DFT results

When Co₃SmB₂ (P6/mmm) is calculated with r2SCAN meta-GGA, the EFG V_zz (Co) is -3.32 ×10²¹ V/m², the asymmetry parameter of the electric field gradient at Co is 0.95, the absolute value of the nuclear quadrupole coupling constant of cobalt is 33.7 MHz, the max. NQR freq. (Co) is 6.51 MHz, the EFG V_zz (B) is -0.15 ×10²¹ V/m² and the asymmetry parameter of the electric field gradient at B is 0.20.
We ran r2SCAN+U on Ba2CaCu2ZnO6 (P4/mmm) and found that its EFG V_zz (Zn) is -21.3 ×10²¹ V/m², its asymmetry parameter of the electric field gradient at Zn is 0.00, its absolute value of the nuclear quadrupole coupling constant of zinc is 62.8 MHz and its max. NQR freq. (Zn) is 18.8 MHz.
We ran r2SCAN meta-GGA on Zn₃Pt₂IrY₃ (P6̄2m) and found that its EFG V_zz (Y) is 1.10 ×10²¹ V/m², its asymmetry parameter of the electric field gradient at Y is 0.63, its EFG V_zz (Zn) is 2.75 ×10²¹ V/m², its asymmetry parameter of the electric field gradient at Zn is 0.21, its absolute value of the nuclear quadrupole coupling constant of zinc is 8.12 MHz and its max. NQR freq. (Zn) is 2.41 MHz.
We ran r2SCAN meta-GGA on Al₂Y₃Ca (Pmma) and found that its EFG V_zz (Ca) is 0.22 ×10²¹ V/m², its asymmetry parameter of the electric field gradient at Ca is 0.39, its absolute value of the nuclear quadrupole coupling constant of calcium is 0.221 MHz and its max. NQR freq. (Ca) is 0.047 MHz.
When TaPr₃O₇ (Cmcm) is calculated with r2SCAN meta-GGA, the EFG V_zz (Ta) is 13.7 ×10²¹ V/m², the asymmetry parameter of the electric field gradient at Ta is 0.59, the absolute value of the nuclear quadrupole coupling constant of tantalum is 1051 MHz and the max. NQR freq. (Ta) is 217 MHz.
When CaBa₂O₂F₂ (I4/mmm) is calculated with r2SCAN meta-GGA, the EFG V_zz (F) is -0.86 ×10²¹ V/m² and the asymmetry parameter of the electric field gradient at F is 0.00.
We ran r2SCAN meta-GGA on RhCu₂Ge (Fmmm) and found that its EFG V_zz (Rh) is -6.63 ×10²¹ V/m², its asymmetry parameter of the electric field gradient at Rh is 0.66, its EFG V_zz (Ge) is 6.86 ×10²¹ V/m², its asymmetry parameter of the electric field gradient at Ge is 0.46, its absolute value of the nuclear quadrupole coupling constant of germanium is 32.5 MHz and its max. NQR freq. (Ge) is 5.33 MHz.
We ran r2SCAN meta-GGA on ZnIr₅Ti₂B₂ (P4/mbm) and found that its EFG V_zz (Ti) is -3.48 ×10²¹ V/m², its asymmetry parameter of the electric field gradient at Ti is 0.99, its absolute value of the nuclear quadrupole coupling constant of titanium is 20.8 MHz, its max. NQR freq. (Ti) is 3.99 MHz, its EFG V_zz (Zn) is 1.49 ×10²¹ V/m² and its asymmetry parameter of the electric field gradient at Zn is 0.03.
When AgMg₂Sc (I4/mmm) is calculated with r2SCAN meta-GGA, the EFG V_zz (Sc) is -0.85 ×10²¹ V/m², the asymmetry parameter of the electric field gradient at Sc is 0.00, the absolute value of the nuclear quadrupole coupling constant of scandium is 4.50 MHz, the max. NQR freq. (Sc) is 0.964 MHz, the EFG V_zz (Ag) is -1.84 ×10²¹ V/m² and the asymmetry parameter of the electric field gradient at Ag is 0.00.
When Ag₂RuSc₂ (I4/mmm) is calculated with r2SCAN meta-GGA, the EFG V_zz (Sc) is 1.74 ×10²¹ V/m², the asymmetry parameter of the electric field gradient at Sc is 0.00, the absolute value of the nuclear quadrupole coupling constant of scandium is 9.26 MHz, the max. NQR freq. (Sc) is 1.98 MHz, the EFG V_zz (Ru) is 1.65 ×10²¹ V/m² and the asymmetry parameter of the electric field gradient at Ru is 0.00.
We ran r2SCAN meta-GGA on Mn₂YCP (Cmcm) and found that its EFG V_zz (C) is -1.87 ×10²¹ V/m², its asymmetry parameter of the electric field gradient at C is 0.09, its EFG V_zz (P) is -0.72 ×10²¹ V/m² and its asymmetry parameter of the electric field gradient at P is 0.67.
When MnSrOS (Pnma) is calculated with r2SCAN meta-GGA, the EFG V_zz (Sr) is 6.09 ×10²¹ V/m², the asymmetry parameter of the electric field gradient at Sr is 0.75, the absolute value of the nuclear quadrupole coupling constant of strontium is 44.9 MHz, the max. NQR freq. (Sr) is 7.14 MHz, the EFG V_zz (Mn) is -6.95 ×10²¹ V/m² and the asymmetry parameter of the electric field gradient at Mn is 0.39.
When NaCaBe₂B₂O₆F (Cc) is calculated with r2SCAN meta-GGA, the EFG V_zz (Na) is -1.16 ×10²¹ V/m², the asymmetry parameter of the electric field gradient at Na is 0.60, the absolute value of the nuclear quadrupole coupling constant of sodium is 2.92 MHz, the max. NQR freq. (Na) is 1.55 MHz, the EFG V_zz (Ca) is -3.13 ×10²¹ V/m² and the asymmetry parameter of the electric field gradient at Ca is 0.25.
We ran r2SCAN meta-GGA on Pt₂PdRu (P4/mmm) and found that its EFG V_zz (Ru) is -1.35 ×10²¹ V/m², its asymmetry parameter of the electric field gradient at Ru is 0.00, its absolute value of the nuclear quadrupole coupling constant of ruthenium is 15.0 MHz, its max. NQR freq. (Ru) is 4.49 MHz, its EFG V_zz (Pd) is 1.70 ×10²¹ V/m² and its asymmetry parameter of the electric field gradient at Pd is 0.00.
We ran r2SCAN+rVV10 on Y₆LaSe₈ (Fm3̄m) and found that its EFG V_zz (La) is 0.00 ×10²¹ V/m², its EFG V_zz (Y) is -1.22 ×10²¹ V/m² and its asymmetry parameter of the electric field gradient at Y is 0.96.
When Ba2Ga2Ge2As (C2/m) is calculated with r2SCAN meta-GGA, the EFG V_zz (Ba) is 9.66 ×10²¹ V/m², the asymmetry parameter of the electric field gradient at Ba is 0.41, the absolute value of the nuclear quadrupole coupling constant of barium is 55.1 MHz, the max. NQR freq. (Ba) is 28.3 MHz, the EFG V_zz (Ga) is -3.86 ×10²¹ V/m² and the asymmetry parameter of the electric field gradient at Ga is 0.30.
When C9H13ClCuN2O3 (P21) is calculated with r2SCAN+rVV10, the EFG V_zz (Cu) is -7.54 ×10²¹ V/m², the asymmetry parameter of the electric field gradient at Cu is 0.63, the absolute value of the nuclear quadrupole coupling constant of copper is 40.1 MHz, the max. NQR freq. (Cu) is 21.3 MHz, the EFG V_zz (Cl) is 10.6 ×10²¹ V/m² and the asymmetry parameter of the electric field gradient at Cl is 0.36.
When CrRbP₂O₇ (P2₁/c) is calculated with r2SCAN+U, the EFG V_zz (Rb) is -4.20 ×10²¹ V/m², the asymmetry parameter of the electric field gradient at Rb is 0.59, the absolute value of the nuclear quadrupole coupling constant of rubidium is 13.6 MHz, the max. NQR freq. (Rb) is 7.16 MHz, the EFG V_zz (Cr) is -0.40 ×10²¹ V/m² and the asymmetry parameter of the electric field gradient at Cr is 0.56.
When MoW₂Te₂Se₂S₂ (P3m1) is calculated with r2SCAN+rVV10, the EFG V_zz (Mo) is -7.44 ×10²¹ V/m², the asymmetry parameter of the electric field gradient at Mo is 0.00, the absolute value of the nuclear quadrupole coupling constant of molybdenum is 3.96 MHz and the max. NQR freq. (Mo) is 1.19 MHz.
We ran r2SCAN meta-GGA on Co₅Nb₄As₅ (I4̄) and found that its EFG V_zz (Nb) is -0.92 ×10²¹ V/m², its asymmetry parameter of the electric field gradient at Nb is 0.95, its absolute value of the nuclear quadrupole coupling constant of niobium is 7.15 MHz and its max. NQR freq. (Nb) is 1.10 MHz.
When CoSrIO₆ (P312) is calculated with r2SCAN meta-GGA, the EFG V_zz (O) is 12.6 ×10²¹ V/m², the asymmetry parameter of the electric field gradient at O is 0.83, the absolute value of the nuclear quadrupole coupling constant of oxygen is 7.80 MHz and the max. NQR freq. (O) is 2.12 MHz.
We ran r2SCAN meta-GGA on SrPt2Al2 (P4/nmm) and found that its EFG V_zz (Sr) is 1.68 ×10²¹ V/m², its asymmetry parameter of the electric field gradient at Sr is 0.00, its absolute value of the nuclear quadrupole coupling constant of strontium is 12.4 MHz and its max. NQR freq. (Sr) is 2.07 MHz.
We ran r2SCAN+rVV10 on RbInGa2Br8 (P-3) and found that its EFG V_zz (Rb) is 0.179 ×10²¹ V/m², its asymmetry parameter of the electric field gradient at Rb is 0.00, its absolute value of the nuclear quadrupole coupling constant of rubidium is 0.577 MHz, its max. NQR freq. (Rb) is 0.288 MHz, its EFG V_zz (In) is -3.08 ×10²¹ V/m² and its asymmetry parameter of the electric field gradient at In is 0.00.
We ran r2SCAN+rVV10 on Bi₃Sn₃Sr₂ (P6̄2m) and found that its EFG V_zz (Sr) is 0.21 ×10²¹ V/m², its asymmetry parameter of the electric field gradient at Sr is 0.00, its absolute value of the nuclear quadrupole coupling constant of strontium is 1.52 MHz, its max. NQR freq. (Sr) is 0.254 MHz, its EFG V_zz (Sn) is -10.3 ×10²¹ V/m² and its asymmetry parameter of the electric field gradient at Sn is 0.34.
When VCa₂O₄Br (Pbcm) is calculated with r2SCAN meta-GGA, the EFG V_zz (V) is 4.35 ×10²¹ V/m², the asymmetry parameter of the electric field gradient at V is 0.04, the absolute value of the nuclear quadrupole coupling constant of vanadium is 5.47 MHz, the max. NQR freq. (V) is 1.17 MHz, the EFG V_zz (Br) is -6.56 ×10²¹ V/m² and the asymmetry parameter of the electric field gradient at Br is 0.91.
When Cu₂ScY (Amm2) is calculated with r2SCAN meta-GGA, the EFG V_zz (Y) is -2.70 ×10²¹ V/m², the asymmetry parameter of the electric field gradient at Y is 0.21, the EFG V_zz (Sc) is 1.13 ×10²¹ V/m², the asymmetry parameter of the electric field gradient at Sc is 0.01, the absolute value of the nuclear quadrupole coupling constant of scandium is 6.00 MHz and the max. NQR freq. (Sc) is 1.28 MHz.
We ran r2SCAN+rVV10 on Ca6Pb2NCl (Fm-3m) and found that its EFG V_zz (Cl) is 0.00 ×10²¹ V/m².
We ran r2SCAN+rVV10 on Ag₃Te₂S (Cmcm) and found that its EFG V_zz (Te) is 52.4 ×10²¹ V/m², its asymmetry parameter of the electric field gradient at Te is 0.27, its EFG V_zz (S) is -1.23 ×10²¹ V/m², its asymmetry parameter of the electric field gradient at S is 0.91, its absolute value of the nuclear quadrupole coupling constant of sulfur is 2.06 MHz and its max. NQR freq. (S) is 1.16 MHz.
When RhLaTeO₆ (P3̄1c) is calculated with r2SCAN meta-GGA, the EFG V_zz (La) is -12.4 ×10²¹ V/m², the asymmetry parameter of the electric field gradient at La is 0.00, the absolute value of the nuclear quadrupole coupling constant of lanthanum is 61.8 MHz, the max. NQR freq. (La) is 13.3 MHz, the EFG V_zz (Rh) is -0.99 ×10²¹ V/m² and the asymmetry parameter of the electric field gradient at Rh is 0.00.
We ran r2SCAN meta-GGA on NiY₄Ge₈ (Pmm2) and found that its EFG V_zz (Ni) is 1.48 ×10²¹ V/m², its asymmetry parameter of the electric field gradient at Ni is 0.20, its absolute value of the nuclear quadrupole coupling constant of nickel is 5.78 MHz and its max. NQR freq. (Ni) is 2.91 MHz.
When NbTeBr₃ (P2/c) is calculated with r2SCAN+rVV10, the EFG V_zz (Nb) is -12.7 ×10²¹ V/m², the asymmetry parameter of the electric field gradient at Nb is 0.29, the absolute value of the nuclear quadrupole coupling constant of niobium is 98.0 MHz, the max. NQR freq. (Nb) is 16.2 MHz, the EFG V_zz (Te) is 48.0 ×10²¹ V/m² and the asymmetry parameter of the electric field gradient at Te is 0.35.
We ran r2SCAN meta-GGA on Cu₃Ni₂Ti₃ (P6̄2m) and found that its EFG V_zz (Ti) is 2.83 ×10²¹ V/m², its asymmetry parameter of the electric field gradient at Ti is 0.97, its absolute value of the nuclear quadrupole coupling constant of titanium is 16.9 MHz, its max. NQR freq. (Ti) is 3.26 MHz, its EFG V_zz (Ni) is 5.02 ×10²¹ V/m² and its asymmetry parameter of the electric field gradient at Ni is 0.00.